compound	space group	case	theory	remark	result
beta-Si3N4 (0001) (clean surface)	-	surface Si atom (bonded to 3 N, and to F of the adsorbate; 0.4 Å below the adsorbate-free surface's top heavy atom) beside intact adsorbed SF6, θ = 0.67 nm⁻²	r2SCAN+rVV10	the surface is metastable, as it has a lower form; at best metastable, as a reacted form is lower	min. Si-N bond distance 1.60 angstrom; maximum Si–N bond length 1.76 angstrom; Si(surface)-F(adsorbate) bond distance 1.92 angstrom
clean Rh(111)	-	ordered monolayer of the alkyne C10H18 (R-C≡CH → RCC* + ½ H2, R = octyl), 5.36 × 10¹⁴ molecules/cm², 1 per cell	r2SCAN+rVV10 on rev-vdW-DF2 geometries	not checked against measurements	energy change per molecule on reaction of the gas with the uncoated surface (negative if energy is released) -2.76 eV; work function of the bare surface 5.25 eV
gaseous GaMe3(NMe3)	-	name: trimethyl(trimethylamine)gallium	binary-encounter-Bethe (BEB) theory on G0W0 levels//ωB97X-D3(BJ)	not checked against measurements	E(σ_max) for electron-impact ionization 74 eV
clean Ru(0001)	-	C atom (bonded to 3 H and C; one of 4 alike) of intact adsorbed Hf(OEt)4, θ = 0.63 nm⁻²	r2SCAN on r2SCAN+rVV10 geometries	-	Bader charge on C in the ground state -0.02 e; Bader charge on C in the core-hole state, including the charge of the hole -1.09 e; Bader electron gain ΔN of the adsorbate in response to core ionization (overestimates the transferred charge) 0.43; difference between the highest and lowest initial-state C 1s shifts of like atoms 0.63 eV
thermal ALD of CuAl2 on Al/Cu-terminated θ-CuAl2(101) from [CuI]3, then AlH3(N(CH3)3)	-	doses: 10 Pa for 2 s then 100 Pa for 10 s, with 5 s purges	a mean-field microkinetic model on optB88-vdW//rev-vdW-DF2 (worse than guessing on published processes)	this model missed its lab check; growth may be false or begin too cold, as the functionals may put it too far downhill; growth from the precursor alone may be false; some by-products' volatility is assumed; saturation is unsure, as dense layers rebuild the surface; unlimited, CVD-like growth from an endless supply of gas, off the film's composition, with solid CuI favoured; the amount may depend on the film's assumed reach; the co-reactant alone keeps depositing its own metal; the outcome rests on a by-product's vapour pressure, which is very unsure	net Al GPC at 100 °C 420 atoms/nm²; net Cu GPC at 100 °C 81 atoms/nm²
Cr monomer on Mg(0001)	-	-	DFT (PBEsol)	the same calculation in r2SCAN+rVV10 missed its lab check on barriers	ΔE_hop, easy direction 0.013 eV
Mg adsorbed on free-standing single-layer 2H-MoTe2	-	-	rev-vdW-DF2	-	lowest-energy charge state for a mid-gap Fermi level 0.00 e
clean rutile GeO2(110)	-	ordered monolayer of the amine C8H19N (R-NH2 → RNH2*, R = octyl), 2.8 × 10¹⁴ molecules/cm², 1 per cell	optB88-vdW on rev-vdW-DF2 geometries	this kind of calculation missed its lab check; sensitive to the slab's thickness; such changes were mostly too negative	vacuum level shift ΔE_vac on coating, excluding band bending -2.78 eV
5-layer stack of InSe in AbbA BccB CaaC BccB AbbA stacking	-	site order: bottom to top, uppercase = anion	r2SCAN+rVV10	not checked against measurements	V_2 − V_1 (mean electrostatic potential at each layer's atoms, layers numbered from the bottom) 13.0 mV; transferred electron density Δn from layer 1 (lower) to layer 2 (upper) 0.19 ×10¹² cm⁻²; V_3 − V_2 (mean electrostatic potential at each layer's atoms, layers numbered from the bottom) -0.7 mV; transferred electron density Δn from layer 2 (lower) to layer 3 (upper) 0.31 ×10¹² cm⁻²; V_4 − V_3 (mean electrostatic potential at each layer's atoms, layers numbered from the bottom) 0.7 mV; transferred electron density Δn from layer 3 (lower) to layer 4 (upper) -0.31 ×10¹² cm⁻²
reaction Al(CH3)2Cl* → Al(CH3)2* + Cl* on Al-terminated Al3Ta(110) precovered with 8.6 CH3O per nm²	-	slab area 1.4 × 10⁻¹⁴ cm² per cell	r2SCAN+rVV10//rev-vdW-DF2	the same calculation in rev-vdW-DF2 missed its lab check on clean surfaces' barriers; the layer has a lower arrangement that the search missed; the saddle has no imaginary mode on a rigid slab; the surface itself rearranges; the layer rearranges into a higher form than its reference, and a lower one may exist	transition-state energy referenced to the vapor-phase reactant 1.50 eV
one S atom on free-standing graphene with a single C vacancy whose 3 rim atoms are replaced by N	-	-	transition-state theory on RPBE-D3(0) on r2SCAN+rVV10 geometries	not checked against measurements; bonds of the sheet break open; the atom probably desorbs more easily than it passes; rough, by a factor of ten or more; no tunnelling	log_10[k(25 °C)/s⁻¹] for crossing the sheet-penetration barrier from the site where it lands -37.3; log_10[k(400 °C)/s⁻¹] for crossing the sheet-penetration barrier from the site where it lands -9.4
the intermediate in the aqueous cleavage of the Si-Br bond of Si(SiH3)3-Br (a cluster model of silicon after a halogen's etch) by HF2⁻	-	6 further explicit waters, etchant at 1 mol/L, associative path; at this point: adduct	B3LYP-D4/C-PCM	-	Si-Br bond distance (bond to the leaving group) 2.879 angstrom; Si–F distance to the incoming group 1.746 angstrom; new bond–leaving group bond angle 180 °
FSG dielectric (SiOF) with [F] = 7 at.% (Si36F8O68)	-	reaction Si-F + H2S → Si-SH + HF of one molecule with one Si-F bond, one 1.58 Å bond taken as typical, bond lengths at the attacked Si: 1.58 Å to F and 1.61, 1.61, 1.61 Å to O, outgoing F attached to 1 Si	PBE0-D3(BJ) on r2SCAN+rVV10 geometries	the same calculation in r2SCAN+rVV10 missed its lab check on reaction energies; the glass is a bond-switching model	reaction energy (relative to the gas-phase molecule and pristine glass, by-product in the gas phase, negative if exothermic) 0.80 eV
theta-aluminium oxide	C2/m, monoclinic	Mn interstitial migration, path: the lowest for long-range travel along one line, charge +2	DFT (r2SCAN)	a rival form or path lies close; the supercell may bias an open shell's anisotropy; not checked against measurements	energy barrier to migration with the cell volume changed hydrostatically by -1.5% 0.900 eV; energy barrier to migration with the cell volume changed hydrostatically by +1.5% 0.861 eV; migration energy at +2% biaxial strain in the (001) plane 0.761 eV; migration barrier E_m, uniaxially stressed along [100] to -1% strain 0.886 eV; migration barrier E_m, uniaxially stressed along [100] to +1% strain 0.876 eV
gas-phase reaction RhF3 → RhF2 + F	-	-	CCSD(T)//PBE0-D3(BJ)	not checked against measurements; the program warned about an electronic state	bond dissociation enthalpy, ΔH_298 238.8 kJ/mol
alpha-germanium	-	V_Ge-Al_Ge pair, global-minimum configuration found for each charge state	hybrid DFT (HSE06)	-	relaxation volume ΔV_rel of the -3 charge state, Fermi energy at the valence band edge -25.2 Å³; trace of the relaxation volume tensor for q = -3, E_F at the CBM -49.6 Å³; rate of change of the formation energy with equibiaxial tensile strain in (001), charge -3, Fermi level at the top of the valence band 148 meV/%; strain sensitivity of the defect formation energy under [110] uniaxial tensile stress, signed minimum over orientations (q = -3, Fermi level at VBM) -3 meV/%; maximum strain derivative of the defect formation energy over orientations, uniaxial tension along [110], charge state -3, Fermi level at the VBM 148 meV/%